1. InGaO$_{3}$ in R3c, temperature: 300, carriers: electrons, doping: 19: DFT (r2SCAN) electron mobility μ$_{e}$ at 300 K along the second-highest-mobility axis (AMSET) 324 cm2/V·s, POP share of the total electron scattering rate at 300 K (pure crystal) 80 %, inverse electron lifetime due to polar phonons in the impurity-free crystal at 300 K 20.4 per ps, AMSET carrier mobility at an n-type doping level of 10¹⁹ cm⁻³ and T = 300 K 232 cm2/V·s, electrical conductivity at an electron concentration of 10¹⁹ cm⁻³ and 300 K (AMSET) 371 S/cm, peak n-type thermoelectric power factor S²σ at 300 K along the most favorable axis, from AMSET 3.6 μW/(cm K²)
2. TlGa$_{3}$O$_{6}$ in Cm, temperature: 300, carriers: electrons, doping: 19: DFT (r2SCAN) electron mobility μ$_{e}$ at 300 K along the second-highest-mobility axis (AMSET) 169 cm2/V·s, POP share of the total electron scattering rate at 300 K (pure crystal) 86 %, inverse electron lifetime due to polar phonons in the impurity-free crystal at 300 K 38.9 per ps, AMSET carrier mobility at an n-type doping level of 10¹⁹ cm⁻³ and T = 300 K 175 cm2/V·s, electrical conductivity at an electron concentration of 10¹⁹ cm⁻³ and 300 K (AMSET) 281 S/cm, peak n-type thermoelectric power factor S²σ at 300 K along the most favorable axis, from AMSET 3.5 μW/(cm K²)
3. Ga$_{3}$AlO$_{6}$ in Cm, temperature: 300, carriers: electrons, doping: 19: DFT (r2SCAN) electron mobility μ$_{e}$ at 300 K along the second-highest-mobility axis (AMSET) 197 cm2/V·s, POP share of the total electron scattering rate at 300 K (pure crystal) 96 %, inverse electron lifetime due to polar phonons in the impurity-free crystal at 300 K 27.1 per ps, AMSET carrier mobility at an n-type doping level of 10¹⁹ cm⁻³ and T = 300 K 130 cm2/V·s, electrical conductivity at an electron concentration of 10¹⁹ cm⁻³ and 300 K (AMSET) 209 S/cm, peak n-type thermoelectric power factor S²σ at 300 K along the most favorable axis, from AMSET 3.6 μW/(cm K²)
4. c-Hf$_{3}$N$_{4}$, temperature: 300, carriers: electrons, doping: 19: DFT (r2SCAN) electron mobility μ$_{e}$ at 300 K along the second-highest-mobility axis (AMSET) 304 cm2/V·s, POP share of the total electron scattering rate at 300 K (pure crystal) 95 %, inverse electron lifetime due to polar phonons in the impurity-free crystal at 300 K 13.3 per ps, AMSET carrier mobility at an n-type doping level of 10¹⁹ cm⁻³ and T = 300 K 275 cm2/V·s, electrical conductivity at an electron concentration of 10¹⁹ cm⁻³ and 300 K (AMSET) 440 S/cm, peak n-type thermoelectric power factor S²σ at 300 K along the most favorable axis, from AMSET 17.0 μW/(cm K²)